{"compound": "amorphous HfO2 surface with OH at an areal density of 6.7 nm⁻²", "system": "surface Hf atom (bonded to 6 O, and to C of the adsorbate; 3.2 Å below the adsorbate-free surface's top heavy atom) beside intact adsorbed 1,3-dimethylimidazol-2-ylidene, adsorbate coverage of 0.84 per nm²", "method": "r²SCAN+rVV10", "remark": "one small patch, and a learned potential made the glass", "minimum Hf–O bond length [Å]": 2.05, "length of the longest hafnium–oxygen bond [Å]": 2.29, "substrate–adsorbate bond distance d(Hf–C) [Å]": 2.48}